DFT results

With HSE, we obtain for Ag replacing Au (Ag_Au) in MgYAuCu (F4̄3m) (1 in 8) a density of states within about 0.4 eV of the Fermi energy of 0.540 states/eV per atom.
With HSE, we obtain for a neutral vacant Sb site (Va_Sb) in La₅Sb₃Br (P6₃/mcm) (36-atom cell) a density of states within about 0.4 eV of the Fermi energy of 0.658 states/eV per atom.
Calculations on neutral antisite Si on the Ta sublattice (Si_Ta) (5-fold site) in Ta₂VC₂Si (I4mm) (30-atom cell) with r²SCAN-L yield a density of states within about 0.4 eV of the Fermi energy of 0.387 states/eV per atom.
With r²SCAN, we obtain for Zr replacing Hf (Zr_Hf) (next to 3 Se and 3 Te) in Hf₂SnSe₄Te₂ (P3m1) (1 in 8) a density of states within about 0.4 eV of the Fermi energy of 0.171 states/eV per atom.
With GGA-PBEsol, we obtain for Ru5Al6 (C2/m) (remark: doubtful: it relaxed to a cell whose proportions differ from the given one's by over 8%) a density of states within about 0.4 eV of the Fermi energy of 0.733 states/eV per atom.
Calculations on Ba7ZrCa4Au4 (Imm2) (far pair) with HSE yield a density of states within about 0.4 eV of the Fermi energy of 0.820 states/eV per atom.
Calculations on Ge replacing Ga (Ge_Ga) in Pt₄GaSi (P4/mmm) (1 in 4) with HISS (remark: doubtful) yield a density of states within about 0.4 eV of the Fermi energy of 0.137 states/eV per atom.
With N12, we obtain for Ba4FeCuO4F4 (Cmmm) a density of states within about 0.4 eV of the Fermi energy of 0.167 states/eV per atom and a maximum atom-resolved spin moment of 2.709 Bohr magnetons.
Calculations on a neutral vacant Cr site (Va_Cr) in HfCrAl₄ (Pmma) (24-atom cell) with r²SCAN yield a density of states within about 0.4 eV of the Fermi energy of 0.463 states/eV per atom, a near-EF spin polarization of -6.11 %, a total spin moment ms of the cell of 6.736 Bohr magnetons and a maximum atom-resolved spin moment of 2.358 Bohr magnetons.
With rev-vdW-DF2, we obtain for neutral antisite Ge on the Si sublattice (Ge_Si) in LaIrGe₂Si (I4mm) (25-atom cell) a density of states within about 0.4 eV of the Fermi energy of 0.312 states/eV per atom.
With r²SCAN+rVV10, we obtain for Hf₂TiSnTe₅S₃ (Pm) a density of states within about 0.4 eV of the Fermi energy of 0.276 states/eV per atom.
With HSE, we obtain for Ge replacing As (Ge_As) in tetragonal Cu₃AsS₄ (1 in 4) a density of states within about 0.4 eV of the Fermi energy of 0.238 states/eV per atom.
Calculations on PtNi₃B₂ (Fmm2) with WC yield a density of states within about 0.4 eV of the Fermi energy of 0.615 states/eV per atom.
Calculations on CaPtGe (P2₁3) with BEEF-vdW yield a density of states within about 0.4 eV of the Fermi energy of 0.339 states/eV per atom.
Calculations on Pb replacing Pd (Pb_Pd) in Pd₂TeSe₆ (P3̄1m) (1 in 6) with r²SCAN+SOC yield a density of states within about 0.4 eV of the Fermi energy of 0.403 states/eV per atom.
Calculations on P replacing Se (P_Se) in Cu₃AsSe₄ (P4̄3m) (12.5% P) with r²SCAN+D4 yield a density of states within about 0.4 eV of the Fermi energy of 0.436 states/eV per atom.